Calculated properties

transition-state theory on rev-vdW-DF2//r2SCAN+rVV10 run on Ru(0001) (clean surface), reaction Ru(EtCp)2 → C14H17Ru* + H* (by C-H scission; Ru(EtCp)2 = bis(ethylcyclopentadienyl)ruthenium) at a full inhibitor layer of chlorotrimethylsilane (bound by SiMe3Cl → SiC3H8Cl* + ½ H2; 2.5 per nm²), less one molecule per cell,, surface cell area 1.57 nm², p = 10 Pa (remark: not checked against measurements; the inhibitors move aside, over an unknown barrier; with estimated vibrations) finished: Arrhenius activation energy at 250 °C, relative to the adsorbed state = 0.31 eV, log10 of the first-order rate constant for reaction of the adsorbed species, in s⁻¹, at 250 °C = 10.1, base-10 logarithm of the reverse rate coefficient in s⁻¹ at 250 °C = 7.8, log10 of the fraction of impinging molecules that react at 250 °C = -3.1
transition-state theory on rev-vdW-DF2//r2SCAN+rVV10 run on AlN(0001), with NH2 on three in four of the top Al atoms and NH3 on the rest, carrying the product of Mo(cht)(CO)3 → Mo(cht)(CO)2* + CO, reaction Mo(cht)(CO)2* + H2 → Mo(cht)(CO)2(H2) (which leaves the surface), 1.00 nm² cell, gas at 10 Pa (remark: not checked against measurements; a higher saddle may lie on the way; an unconfirmed saddle; the polar slab has an unscreened field) finished: Arrhenius activation energy at 250 °C, relative to the adsorbed state = 0.65 eV, log10 of the first-order rate constant for reaction of the adsorbed species, in s⁻¹, at 250 °C = 5.3, log10 of the fraction of impinging molecules that react at 250 °C = -7.1
transition-state theory on r2SCAN+rVV10 run on Cu(111) (clean surface), reaction Ru(PhEt)(Et-chd) → Ru(PhEt)* + Et-chd* (Ru(PhEt)(Et-chd) = (1-ethyl-1,4-cyclohexadiene)(ethylbenzene)ruthenium) at a full inhibitor layer of 3-hexyne (bound by hexyne → C6H9* + ½ H2; 2.7 per nm²), surface cell area 1.48 nm², p = 10 Pa (remark: not checked against measurements; a surface atom is drawn up, over an unknown barrier; from a constrained structure, not a true saddle; with estimated vibrations) finished: Arrhenius activation energy at 250 °C, relative to the adsorbed state = 3.96 eV, log10 of the pre-exponential factor for the reaction from the adsorbed state in s⁻¹ at 250 °C = 15.9, log10 of the first-order rate constant for reaction of the adsorbed species, in s⁻¹, at 250 °C = -22.3, log10 of the fraction of impinging molecules that react at 250 °C = -35.5
transition-state theory on optB88-vdW//r2SCAN+rVV10 run on non-crystalline Al2O3 with 7.2 surface OH groups per square nanometer, reaction C10H23OSi* + H2 → C10H24OSi + H* at a full inhibitor layer of (dimethylamino)dimethyl(octyl)silane (bound by SiMe2(nOct)(NMe2) + H* → SiC10H23* + C2H7N; 2.7 per nm²), surface cell area 1.11 nm², p = 10 Pa (remark: r2SCAN+rVV10 missed its lab check on layers' densities and losses; crowded by its periodic images; includes a surface proton's move; one patch of a glass that a learned potential made; the slab has a lower form) finished: Arrhenius activation energy at 250 °C, relative to the adsorbed state = 1.83 eV, log10 of the first-order rate constant for reaction of the adsorbed species, in s⁻¹, at 250 °C = -6.1
transition-state theory on rev-vdW-DF2//r2SCAN+rVV10 run on non-crystalline SiO2 with 4.1 surface OH groups per square nanometer, reaction O-H* + Si(nBu)(OH)3 → O-Si(nBu)(OH)2* + H2O (Si(nBu)(OH)3 = butyltrihydroxysilane), surface cell area 1.45 nm², p = 10 Pa (remark: this method missed its lab check on sticking probabilities; one patch of a glass that a learned potential made; the slab has a lower form; with estimated vibrations) finished: Arrhenius activation energy at 250 °C, relative to the adsorbed state = 1.14 eV, base-10 logarithm of the reverse rate coefficient in s⁻¹ at 250 °C = -1.9, log10 of the fraction of impinging molecules that react at 250 °C = -7.5
transition-state theory on r2SCAN+rVV10 run on TiN (100), bare, reaction [C5H7O2]* + Ru(cymene)(chd) → [C5H7O2]Ru(cymene)* + chd (Ru(cymene)(chd) = (1,3-cyclohexadiene)(p-cymene)ruthenium) at a full inhibitor layer of acetylacetone (enol) (bound by Hacac → C5H7O2* + ½ H2; 3.4 per nm²), less one molecule per cell,, surface cell area 1.78 nm², p = 10 Pa (remark: not checked against measurements; a higher saddle may lie on the way; from a constrained structure, not a true saddle; its electronic state is in doubt; with estimated vibrations) finished: Arrhenius activation energy at 250 °C, relative to the adsorbed state = 2.78 eV, log10 of the pre-exponential factor for the reaction from the adsorbed state in s⁻¹ at 250 °C = 12.6, log10 of the first-order rate constant for reaction of the adsorbed species, in s⁻¹, at 250 °C = -14.2
transition-state theory on HSE06-D3(BJ)//r2SCAN+rVV10 run on W native oxide, modeled as a-WO3 with 4.1 OH/nm², reaction C2H3O2* + H2 → AcOH + H* at a full inhibitor layer of acetic acid (bound by AcOH + OH* → C2H3O2* + H2O; 3.4 per nm²), surface cell area 1.46 nm², p = 10 Pa (remark: r2SCAN+rVV10 missed its lab check on layers' densities and losses; from a constrained structure, not a true saddle; one patch of a glass that a learned potential made; the reference surface relaxed to a lower form; with estimated vibrations) finished: Arrhenius activation energy at 250 °C, relative to the adsorbed state = 0.99 eV, log10 of the first-order rate constant for reaction of the adsorbed species, in s⁻¹, at 250 °C = 2.1, log10 of the fraction of impinging molecules that react at 250 °C = -10.3
transition-state theory on r2SCAN+rVV10 run on non-crystalline HfO2 with 6.7 surface OH groups per square nanometer, reaction O-H* + Ge2H6 → O-GeH3* + GeH4, surface cell area 1.19 nm², p = 10 Pa (remark: this method missed its lab check on sticking probabilities; a higher saddle may lie on the way; an approximate top, which may be no true saddle; one patch of a glass that a learned potential made) finished: Arrhenius activation energy at 250 °C, relative to the adsorbed state = 1.01 eV, log10 of the pre-exponential factor for the reaction from the adsorbed state in s⁻¹ at 250 °C = 10.9, log10 of the first-order rate constant for reaction of the adsorbed species, in s⁻¹, at 250 °C = 1.1, base-10 logarithm of the reverse rate coefficient in s⁻¹ at 250 °C = 2.3, log10 of the fraction of impinging molecules that react at 250 °C = -9.3
transition-state theory on optB88-vdW//r2SCAN+rVV10 run on Cl-passivated Si(100)-2×1 with each dimer atom bonded to one Cl, reaction Cl* + Hf(MeCp)2Me(OMe) → Me* + Hf(MeCp)2Cl(OMe) (Hf(MeCp)2Me(OMe) = methoxo(methyl)bis(methylcyclopentadienyl)hafnium), surface cell area 1.18 nm², p = 10 Pa (remark: r2SCAN+rVV10 missed its lab check on sticking probabilities; a lower path may exist; the saddle covers only part of the step) finished: Arrhenius activation energy at 250 °C, relative to the adsorbed state = 0.66 eV, log10 of the first-order rate constant for reaction of the adsorbed species, in s⁻¹, at 250 °C = 5.5, base-10 logarithm of the reverse rate coefficient in s⁻¹ at 250 °C = -4.9, log10 of the fraction of impinging molecules that react at 250 °C = -6.0
transition-state theory on rev-vdW-DF2//r2SCAN+rVV10 run on ZnO(0001) (wurtzite, hydroxylated, bridging OH 5.6/nm²), reaction O-H* + RuCp2 → O-Ru(C5H5)* + CpH (RuCp2 = bis(cyclopentadienyl)ruthenium), surface cell area 1.08 nm², p = 10 Pa (remark: this method missed its lab check on sticking probabilities; the polar slab has an unscreened field) finished: Arrhenius activation energy at 250 °C, relative to the adsorbed state = 1.64 eV, log10 of the first-order rate constant for reaction of the adsorbed species, in s⁻¹, at 250 °C = -4.3, base-10 logarithm of the reverse rate coefficient in s⁻¹ at 250 °C = 9.2, log10 of the fraction of impinging molecules that react at 250 °C = -15.9
transition-state theory on rev-vdW-DF2//r2SCAN+rVV10 run on bare Mo(110), reaction [C6H6N]* + Si(OH)(OtBu)3 → OH* + [C6H6N]Si(OtBu)3* (Si(OH)(OtBu)3 = tris(tert-butoxy)(hydroxy)silane) at a full inhibitor layer of aniline (bound by aniline → C6H6N* + ½ H2; 2.6 per nm²), 1.54 nm² cell, gas at 10 Pa (remark: not checked against measurements; with estimated vibrations) finished: Arrhenius activation energy at 250 °C, relative to the adsorbed state = 2.40 eV, log10 of the first-order rate constant for reaction of the adsorbed species, in s⁻¹, at 250 °C = -11.0, base-10 logarithm of the reverse rate coefficient in s⁻¹ at 250 °C = -1.1, log10 of the one-way (forward) rate per site in s⁻¹ at 250 °C, with no reverse reaction = -19.5
transition-state theory on rev-vdW-DF2//r2SCAN+rVV10 run on amorphous MoO3 with 4.1 OH per nm² (a model of molybdenum's native oxide), carrying the product of O-H* + Ru(EtCp)2 → O-Ru(EtCp)* + EtCpH, reaction Ru(EtCp)* + H2 → RuH(EtCp)* + H* (with that H on an atom that held the fragment), 1.46 nm² cell, gas at 10 Pa (remark: not checked against measurements; from a constrained structure, not a true saddle; one patch of a glass that a learned potential made; the reference surface relaxed to a lower form; with estimated vibrations) finished: Arrhenius activation energy at 250 °C, relative to the adsorbed state = 0.79 eV, log10 of the first-order rate constant for reaction of the adsorbed species, in s⁻¹, at 250 °C = 3.4, base-10 logarithm of the reverse rate coefficient in s⁻¹ at 250 °C = 7.8, log10 of the one-way (forward) rate per site in s⁻¹ at 250 °C, with no reverse reaction = -3.9
transition-state theory on r2SCAN+rVV10 run on wurtzite CoO(0001) with 5.7 bridging OH per nm² (a model of cobalt's native oxide), reaction Mo(C6H6)2 → Mo(C6H6)* + C6H6, 1.40 nm² cell, gas at 10 Pa (remark: this method missed its lab check on sticking probabilities; a lower path may exist) finished: Arrhenius activation energy at 250 °C, relative to the adsorbed state = 0.95 eV, log10 of the pre-exponential factor for the reaction from the adsorbed state in s⁻¹ at 250 °C = 12.9, log10 of the first-order rate constant for reaction of the adsorbed species, in s⁻¹, at 250 °C = 3.7, base-10 logarithm of the reverse rate coefficient in s⁻¹ at 250 °C = 6.4
transition-state theory on optB88-vdW//r2SCAN+rVV10 run on β-Si3N4(0001) with 6.0 OH and 6.0 NH per nm², carrying the product of O-H* + Ru(EtCp)(NC4H4) → O-Ru(EtCp)* + pyrrole, reaction Ru(EtCp)* + H2 → RuH(EtCp)* + H* (with that H on an atom that held the fragment), surface cell area 1.50 nm², p = 10 Pa (remark: not checked against measurements; the slab has a lower form) finished: Arrhenius activation energy at 250 °C, relative to the adsorbed state = 1.06 eV, log10 of the first-order rate constant for reaction of the adsorbed species, in s⁻¹, at 250 °C = 2.6, base-10 logarithm of the reverse rate coefficient in s⁻¹ at 250 °C = 8.7, log10 of the one-way (forward) rate per site in s⁻¹ at 250 °C, with no reverse reaction = -3.4
transition-state theory on optB88-vdW//r2SCAN+rVV10 run on disordered RuO2 adlayer on Ru(0001) with surface OH coverage of 3.8 per nm² (model of native RuOx on Ru), reaction hexyne → C6H10* (in which the surface's O-H bond parts; hexyne = 3-hexyne), surface cell area 1.57 nm², p = 10 Pa (remark: r2SCAN+rVV10 missed its lab check on sticking probabilities; its electronic state is in doubt; one patch of a glass that a learned potential made; the saddle covers only part of the step) finished: Arrhenius activation energy at 250 °C, relative to the adsorbed state = 0.83 eV, log10 of the first-order rate constant for reaction of the adsorbed species, in s⁻¹, at 250 °C = 5.8, base-10 logarithm of the reverse rate coefficient in s⁻¹ at 250 °C = -11.5, log10 of the fraction of impinging molecules that react at 250 °C = -2.1
transition-state theory on r2SCAN+rVV10 run on 2×1 reconstruction of the Si0.5Ge0.5 (100) surface terminated with one hydrogen per dimerized atom, reaction Ge-H* + Ru(tmm)(CO)3 → Ge-Ru(CO)3(tmm·H)* (Ru(tmm)(CO)3 = tricarbonyl(trimethylenemethane)ruthenium), surface cell area 1.22 nm², p = 10 Pa (remark: this method missed its lab check on sticking probabilities; a higher saddle may lie on the way; an unconfirmed saddle; from a constrained structure, not a true saddle; one random arrangement of the alloy) finished: Arrhenius activation energy at 250 °C, relative to the adsorbed state = 1.50 eV, log10 of the pre-exponential factor for the reaction from the adsorbed state in s⁻¹ at 250 °C = 13.4, log10 of the first-order rate constant for reaction of the adsorbed species, in s⁻¹, at 250 °C = -1.1, base-10 logarithm of the reverse rate coefficient in s⁻¹ at 250 °C = -5.8, log10 of the fraction of impinging molecules that react at 250 °C = -14.9
transition-state theory on rev-vdW-DF2//r2SCAN+rVV10 run on pristine cubic TaN(100), distorted, reaction [C5H14NSi]* + HfCl4 → Cl* + [C5H14NSi]HfCl3* at a full inhibitor layer of (dimethylamino)trimethylsilane (bound by SiMe3(NMe2) → SiC5H14N* + ½ H2; 1.9 per nm²), surface cell area 1.54 nm², p = 10 Pa (remark: not checked against measurements; an upper limit; from a constrained structure, not a true saddle; its electronic state is in doubt; other bonds change too; the ideal slab's distortion is peculiar to this cell; the true top may be higher; with estimated vibrations) finished: Arrhenius activation energy at 250 °C, relative to the adsorbed state = 3.90 eV, log10 of the first-order rate constant for reaction of the adsorbed species, in s⁻¹, at 250 °C = -24.4, log10 of the fraction of impinging molecules that react at 250 °C = -22.3
transition-state theory on optB88-vdW//r2SCAN+rVV10 run on Pt(111) (clean surface), reaction Ru(tmm)(CO)3 → C7H5O3Ru* + H* (by C-H scission; Ru(tmm)(CO)3 = tricarbonyl(trimethylenemethane)ruthenium) at a full inhibitor layer of pyridine (bound by pyridine → C5H4N* + ½ H2; 4.2 per nm²), less one molecule per cell,, surface cell area 1.67 nm², p = 10 Pa (remark: not checked against measurements; from a constrained structure, not a true saddle; the inhibitors move aside, over an unknown barrier; the rate leaves out the wait in a deeper state, so may be far too fast; the top may be a constrained point on the way into the layer; with estimated vibrations) finished: Arrhenius activation energy at 250 °C, relative to the adsorbed state = 1.18 eV, log10 of the first-order rate constant for reaction of the adsorbed species, in s⁻¹, at 250 °C = 0.8, base-10 logarithm of the reverse rate coefficient in s⁻¹ at 250 °C = -3.2, log10 of the fraction of impinging molecules that react at 250 °C = -10.9
transition-state theory on rev-vdW-DF2//r2SCAN+rVV10 run on W(110) surface covered by half a monolayer of oxygen on triply coordinated sites in a (2×1) pattern, reaction Ru(tmm)(CO)3 → Ru(tmm)(CO)2* + CO* (Ru(tmm)(CO)3 = tricarbonyl(trimethylenemethane)ruthenium), surface cell area 1.13 nm², p = 10 Pa (remark: this method missed its lab check on sticking probabilities; a bond of the adsorbed molecule is much longer than in the gas; a lower path may exist; a lower, reacted state exists; the saddle may be that of another motion) finished: Arrhenius activation energy at 250 °C, relative to the adsorbed state = 0.23 eV, log10 of the first-order rate constant for reaction of the adsorbed species, in s⁻¹, at 250 °C = 10.7, log10 of the one-way (forward) rate per site in s⁻¹ at 250 °C, with no reverse reaction = 2.4
transition-state theory on HSE06-D3(BJ)//r2SCAN+rVV10 run on hydroxylated monoclinic ZrO2(-111), with 4.5 bridging OH per nm², carrying the product of Ru(C6H6)(chd) → Ru(C6H6)* + chd, reaction Ru(C6H6)* + H2 → Ru(H2)* + C6H6 (with the co-reactant's H-H bond parted), surface cell area 1.33 nm², p = 10 Pa (remark: not checked against measurements; a lower path may exist) finished: Arrhenius activation energy at 250 °C, relative to the adsorbed state = 0.59 eV, log10 of the first-order rate constant for reaction of the adsorbed species, in s⁻¹, at 250 °C = 6.3, log10 of the fraction of impinging molecules that react at 250 °C = -11.9
transition-state theory on r2SCAN+rVV10 run on Ge(100)-(2×1), with one H on each dimer atom, reaction Mo(CO)6 → Mo(CO)5* + CO, 1.28 nm² cell, gas at 10 Pa (remark: this method missed its lab check on sticking probabilities) finished: Arrhenius activation energy at 250 °C, relative to the adsorbed state = 1.34 eV, log10 of the pre-exponential factor for the reaction from the adsorbed state in s⁻¹ at 250 °C = 13.7, log10 of the first-order rate constant for reaction of the adsorbed species, in s⁻¹, at 250 °C = 0.7, base-10 logarithm of the reverse rate coefficient in s⁻¹ at 250 °C = 7.0, log10 of the fraction of impinging molecules that react at 250 °C = -12.7
transition-state theory on rev-vdW-DF2//r2SCAN+rVV10 run on TiC (100), bare, reaction [C4H9S]* + Hf(NMe2)4 → NMe2* + [C4H9S]Hf(NMe2)3 (Hf(NMe2)4 = tetrakis(dimethylamido)hafnium) at a full inhibitor layer of butanethiol (bound by BuSH → C4H9S* + H*; 2.5 per nm²), surface cell area 1.21 nm², p = 10 Pa (remark: not checked against measurements; from a constrained structure, not a true saddle; the true top may be higher; with estimated vibrations) finished: Arrhenius activation energy at 250 °C, relative to the adsorbed state = 1.28 eV, log10 of the first-order rate constant for reaction of the adsorbed species, in s⁻¹, at 250 °C = -2.6, log10 of the fraction of impinging molecules that react at 250 °C = -14.9